crystal & space group & theory & result \\
\hline
YRh2 & P6_3/mmc & r²SCAN & Y-site V_zz -0.19 ×10²¹ V/m²; asymmetry parameter of the electric field gradient at Y 0.00 \\
Pd2Cu3 & P4/mmm & r²SCAN & N(E_F) 0.28 per eV per atom \\
La2MnSnO6 & R-3 & r²SCAN+U & La 5d PDOS per atom integrated over occupied states 1.2; lanthanum 5d band centre (filled states only, valence band top at zero) -4.13 eV; La 4f PDOS per atom integrated over occupied states 0.2; lanthanum 4f band centre (filled states only, valence band top at zero) -3.36 eV; Mn 3d PDOS per atom integrated over occupied states 5.2; manganese 3d band centre (filled states only, valence band top at zero) -2.61 eV \\
Ac2BiHO & I-4m2 & r²SCAN & cell volume per atom 24.4 Å3/atom \\